MgSi2O5 in Cmme by r2SCAN meta-GGA → ε(0) 4.1
NaGeBO3 in P63 by HSE06 hybrid DFT → ε(0) 4.8
Li7I8 in Cm by r2SCAN+D4 → ε(0) 16.7
actinium gallium nitride (AcGaN2) in P212121 by r2SCAN meta-GGA → ε(0) 24.2
zinc tantalum niobium oxide (ZnTaNbO6) in Pbcn by HSE06 hybrid DFT → ε(0) 46.2
LaDyTi2O5S2 in Cmmm by r2SCAN meta-GGA → ε(0) 63.7
LiBiS2 in R-3m by r2SCAN meta-GGA → ε(0) 181.0
beryllium gallium oxide (BeGa2O4) in R-3 by r2SCAN meta-GGA → ε(0) 7.1
Li2Cd3Te4 in P-43m by r2SCAN+rVV10 → ε(0) 9.6
cesium gold cadmium phosphide (Cs2Au2CdP2) in C2/m by r2SCANh → ε(0) 7.6
RbLu7Ga6Si2O24 in C2 by r2SCANh → ε(0) 11.9
iron molybdenum oxide (FeMoO3) in R-3 by r2SCAN+U, with HSE06's ε∞ → ε(0) 16.6
hafnium zirconium oxide (Hf2ZrO6) in C2/m by r2SCAN0 → ε(0) 12.1
CaCuO2 in P4/mmm by r2SCAN+U, with HSE06's ε∞ → ε(0) 13.3
strontium zirconium oxide (Sr2Zr7O16) in R-3 by r2SCAN meta-GGA → ε(0) 20.4
Mn4Ti3Ge2O18 in C2/m by r2SCAN+U, with PBEsol+U's ε∞ → ε(0) 27.3
K2NaSbSeS3 in P21 by r2SCAN+rVV10 → ε(0) 7.8
sodium aluminum oxide (Na2Al4O7) in P-1 by r2SCAN meta-GGA → ε(0) 13.1
Tl2Mg2(SO4)3 in P213 by HSE06 hybrid DFT → ε(0) 10.6
Sr2TiGeO6 in Fm-3m by PBE0 → ε(0) 37.6
strontium samarium selenide (SrSm2Se4) in I-42d by HSEsol → ε(0) 18.8
scheelite-type CsReO4 by PBE0 → ε(0) 5.4
lithium oxide (LiO3) in Imm2 by r2SCAN, with HSE06's ε∞ → ε(0) 7.8
AcSbSe3 in P21/c by r2SCANh → ε(0) 17.7